Calculated properties

r²SCAN+SOC predicts that GaPtDy (Pnma) has a density of states within about 0.4 eV of the Fermi level of 0.852 states/eV per atom, a largest spin moment on one atom of 4.628 μB and a largest orbital moment on one atom, in size of 0.822 μB.

HSE06 predicts that Ag substituting for Au in PtPd2Au (C2/m) (1 in 9) has a density of states within about 0.4 eV of the Fermi level of 0.839 states/eV per atom.

WC gives Ca5Au2 (P-1) a density of states within about 0.4 eV of the Fermi level of 0.810 states/eV per atom.

MGGAC gives Ir at the In position in rock-salt InP (Fm3̄m) (6.25% Ir doping) a density of states within about 0.4 eV of the Fermi level of 0.349 states/eV per atom.

r²SCAN-L predicts that a neutral Al-on-Mo antisite in Al₆MoTi (P4/mmm) (32-atom simulation cell) has a density of states within about 0.4 eV of the Fermi level of 0.347 states/eV per atom.

rev-vdW-DF2 predicts that AgBa₄Ge (C2/c) has a density of states within about 0.4 eV of the Fermi level of 1.022 states/eV per atom.

HSE12 gives Ti at the W position in W₂TaHfSi₂ (Fmm2) (25% Ti doping) a density of states within about 0.4 eV of the Fermi level of 0.403 states/eV per atom.

HSE06 gives Zn at the Mg position in AgMg₂Ca₃ (P4/mmm) (1 out of 8) a density of states within about 0.4 eV of the Fermi level of 0.629 states/eV per atom.

SCAN+rVV10 predicts that Au at the Pd position (4-fold site) in RhPd₃Y₂Ge₄ (C222) (1 out of 9) has a density of states within about 0.4 eV of the Fermi level of 0.471 states/eV per atom.

vdW-DF2 predicts that InZn₃La (C2/m) has a density of states within about 0.4 eV of the Fermi level of 0.487 states/eV per atom.

PBEsol gives AuSnSb (P213) a density of states within about 0.4 eV of the Fermi level of 0.371 states/eV per atom.

PBEsol gives Au₅Y₃ (P6̄2m) a density of states within about 0.4 eV of the Fermi level of 0.607 states/eV per atom, a shear modulus (Hill average) of 36.27 GPa, a Young's modulus (Hill average) of 97.59 GPa, an elastic constant C11 of 163.5 GPa, an elastic constant C12 of 91.04 GPa and an elastic constant C13 of 78.78 GPa.

r2SCAN predicts that Rh4PdAl5 (P4/mmm) has a density of states within about 0.4 eV of the Fermi level of 0.285 states/eV per atom.

vdW-DF-cx gives C at the P position (next to 6 Ti) in ordered Hf₀.₂₅Ti₀.₇₅As₀.₅P₀.₅ (P3m1) (1 out of 8) a density of states within about 0.4 eV of the Fermi level of 0.404 states/eV per atom.

r²SCAN-L predicts that a substitutional vanadium impurity in Al (I4/mmm) (1 out of 36) has a density of states within about 0.4 eV of the Fermi level of 0.426 states/eV per atom.

r2SCAN predicts that Ag₄RhSc₅ (P4/mmm) has a density of states within about 0.4 eV of the Fermi level of 0.772 states/eV per atom.